Simulation summary

CuGa2AsSe2 [I-4m2], Mg_Cu, at the defect's most favorable μ limit; r²SCAN with HSE06 band edges; midgap formation energy: 0.28 eV
Ba(OH)Br [Pnma], v_Br, at the defect's most favorable μ limit; r²SCAN with HSE06 band edges; midgap formation energy: 0.19 eV
Cu10Te4S13 [Cm], Te_i, at the defect's most favorable μ limit; r²SCAN with HSE06 band edges (remark: further charges may be stable); midgap formation energy: 1.56 eV
ceria (CeO2), Co_i, at the defect's most favorable μ limit; r²SCAN with HSE06 band edges (remark: further charges may be stable); midgap formation energy: 0.42 eV